Computed values

4H-silicon carbide, As-Ti pair (As<sub>Si</sub>–Ti<sub>Si</sub>), 4H polytype, charge 0, spin 1/2, on the hexagonal site of Si and the quasi-cubic site of Si, about Cs symmetry, nucleus: C with 3 Si at 1.89 to 1.91 Å and 1 As at 1.94 Å, 4.96 Å from the atom with the most spin; HSE06 hybrid DFT; principal ¹³C hyperfine value (smallest in size) 8.01 MHz; principal ¹³C hyperfine value (middle in size) 8.07 MHz; principal ¹³C hyperfine value (largest in size) 12.8 MHz; core-polarization part of the isotropic ¹³C hyperfine coupling -1.53 MHz
ordered Mg<sub>0.5</sub>Zn<sub>0.5</sub>Se [P-4m2], Cr interstitial (Cr<sub>i</sub>), ordered phase of the alloy; r2SCAN+rVV10 (remark: a lower state may be missing); unpaired electrons (charge +3) 3; unpaired electrons (charge +2) 4; unpaired electrons (charge +1) 5; unpaired electrons (charge 0) 4; local moment on the Cr atom (charge +3, in its PAW sphere) 2.95 μB; local moment on the Cr atom (charge +2, in its PAW sphere) 3.42 μB
Si-terminated bare CoSi<sub>2</sub>(111) surface (outermost trilayer Si-Co-Si), C atom (bonded to 3 H and C; one of 6 alike) of intact adsorbed SiH2(NHtBu)2, adsorbed at an areal density of 0.91/nm²; PBEsol ΔSCF on r2SCAN+rVV10 geometries (remark: not checked against measurements; at best metastable, as a reacted form is lower); core-level C 1s binding-energy shift (relative to C bonded to 3 H and C in gaseous SiH2(NHtBu)2, after adding the adsorbate-free surface's work function) -0.54 eV
layered hexagonal AlN co-doped with 8.33 cat% Zn and 8.33 cat% Zr, held flat, in-plane cell vectors of the wurtzite phase's (0001) plane scaled by +2% biaxial strain, one special quasi-random Al<sub>40</sub>Zn<sub>4</sub>Zr<sub>4</sub>N<sub>48</sub> cell; DFT-LDA (remark: not checked against measurements); energy relative to the wurtzite film 199.0 meV per formula unit
amorphous 3:2:1 indium-gallium-zinc oxide, O atom (bonded to 2 In and 1 Zn; 2.95 Å from the defect) at interstitial H (charge -1; as a hydroxyl; nearest metals In at 2.5 Å, In at 2.6 Å, Ga at 2.6 Å, In at 2.6 Å and In at 2.8 Å); r2SCAN meta-GGA (remark: not checked against measurements; a learned potential made the glass; it may ionize in a larger cell; metals trap two of the electrons, and in HSE06 such forms are almost never as stable as charge +1; without the cell's charged background, about 0.2 eV higher per unit of positive charge; with the core hole its sign may differ); initial-state O 1s binding-energy shift (relative to its element's mean in the defect-free film) -0.18 eV; initial-state O 1s binding-energy shift (relative to the same atom without the defect) 0.04 eV
shorted metal-ferroelectric-metal structure of Pca2_1 Hf<sub>0.5</sub>Zr<sub>0.5</sub>O<sub>2</sub>(001) with Ti-terminated TiN(111) as top and bottom electrodes, 8 cation planes thick, ordered alloy, rock-salt TiN strained to fit the film, single domain, polarization counted from cubic fluorite, with Ga in place of all the outermost cations and 1/2 O removed for each outermost cation at its top interface, polarized toward the top interface; HSE06 band edges on the r2SCAN+rVV10 line-up (remark: this method missed its lab check; an interface reacted); electron barrier (interface that the polarization points away from) 1.43 eV; electron barrier (interface that the polarization points toward) 2.02 eV; hole barrier (interface that the polarization points away from) 4.35 eV; hole barrier (interface that the polarization points toward) 3.75 eV
Ru(0001) + 1/4 ML O (hcp hollows, 2×2), band of the antisymmetric C-H stretch of CH3 bonded to Pt (4 modes per cell) at the reacting site after the step Pt(MeCp)Me3 → Pt(MeCp)Me2* + Me*, A<sub>cell</sub> = 1.0 nm²; DFT (PBEsol) (remark: the product may have lower forms); mean length of the stretching bonds 1.103 Å
amorphous HfO2 with 6.7 F per nm², F atom (bonded to 2 Hf of the surface) of reacted XeF2 (split into Xe (with no bond to the surface) and 2 × F (on Hf)), coverage 0.84 per nm²; r2SCAN on r2SCAN+rVV10 geometries (remark: one small patch, and a learned potential made the glass; the surface is metastable, as it has a lower form; other products may be lower); Bader charge of F (ground state) -0.76 e; Bader charge of F (with the core hole, counting its charge) -0.01 e; adsorbate's gain of Bader electrons with the core hole (which overstates the charge transfer) 0.23